Computed values

* HCOOH(ad) on a Rh(111) slab preloaded with 1.3 acac ligands per nm², 1.57 nm² cell, acac: acetylacetonate: optB88-vdW//rev-vdW-DF2 (remark: the same calculation in rev-vdW-DF2 missed its lab check on clean surfaces) E_ads (negative if bound) -0.89 eV
* SiH2Cl2 adsorbed on hydroxylated α-Al2O3(0001), with 5.1 terminal OH and 5.1 bridging OH per nm², coverage 0.73 per nm², intact: r²SCAN+rVV10 (remark: not checked against measurements; at best metastable, as a reacted form is lower in r2SCAN+rVV10) adsorption energy E_ads (negative = exothermic) -0.61 eV
* HCOOH adsorbed on the Ir(211) surface precovered with 12.8 × 10^14 F atoms/cm², 1.09 nm² cell: optB88-vdW//rev-vdW-DF2 (remark: the same calculation in rev-vdW-DF2 missed its lab check on clean surfaces) E_ads (negative if bound) -1.18 eV, change in adsorbate binding energy from the clean surface (positive = weakened, negative = strengthened) -0.06 eV
* SiH2I2 adsorbed on Si-terminated CoSi2(111) precovered with 1.8 PF3 per nm², 1.12 nm² cell: RPBE//rev-vdW-DF2 (remark: the same calculation in rev-vdW-DF2 missed its lab check on clean surfaces) E_ads (negative if bound) 0.25 eV, change in adsorbate binding energy from the clean surface (positive = weakened, negative = strengthened) 0.02 eV
* adsorbed I atom on the Al-terminated RuAl(100) surface precovered with 13.0 O atoms/nm², 1.07 nm² cell: optB88-vdW//rev-vdW-DF2 (remark: the same calculation in rev-vdW-DF2 missed its lab check on clean surfaces; the surface itself rearranges; the layer rearranges into a lower form than its reference; the layer has a lower arrangement that the search missed; may include a further rebuilding of the surface) E_ads (negative if bound) -2.54 eV
* HF adsorbed on the Ru(0001) surface precovered with 11.8 × 10^14 F atoms/cm², 1.02 nm² cell: optB88-vdW//rev-vdW-DF2 (remark: the same calculation in rev-vdW-DF2 missed its lab check on clean surfaces; an adsorbed state may be short-lived) E_ads (negative if bound) -0.66 eV
* SiH3CH3 adsorbate on a tetragonal WSi2(112) slab with Si termination and a pre-existing F adlayer of 16.9 atoms nm⁻², 1.24 nm² cell: optB88-vdW//rev-vdW-DF2 (remark: the same calculation in rev-vdW-DF2 missed its lab check on clean surfaces; the surface itself rearranges; the layer rearranges into a lower form than its reference; the layer has a lower arrangement that the search missed; may include a further rebuilding of the surface) E_ads (negative if bound) -0.43 eV, change in adsorbate binding energy from the clean surface (positive = weakened, negative = strengthened) -0.05 eV